First-principles data

With r2SCAN on HSE06 geometries, we obtain for a Pt-for-Zr substitution in monoclinic zirconium oxide (P2_1/c) (charge +1, spin 1/2, about C1 symmetry, nucleus: O with 3 Zr at 2.05 to 2.19 Å, 2.79 Å from the atom with the most spin) a quadrupolar coupling constant χ of oxygen-17 of 0.80 MHz and a Voronoi spin population of the atom of 0.031 electrons.